First-principles data

AgCu2Ga [P4/mmm], biaxially strained by +2% in the (001) plane by r2SCAN meta-GGA -> lattice constant a 3.016 Å, lattice constant c 6.077 Å, density 9.153 g/cm³, mean distance to the nearest neighbour 2.579 Å, shortest distance from Ga to its first shell of neighbours 2.536 Å, longest distance from Ga to its first shell of neighbours 2.536 Å
Ni2InSb [Pmma], -2% uniaxial strain along [001] by DFT (PBE) -> longest distance from Ni to its first shell of neighbours 2.645 Å, mean transverse strain 0.708 %
Ta2WMoS8 [Pmm2] by r2SCAN+D3(BJ) -> volume 18.7 Å³/atom
SiGe [P-3m1], +4.5% biaxial strain in the (0001) plane by revPBE -> volume 24.2 Å³/atom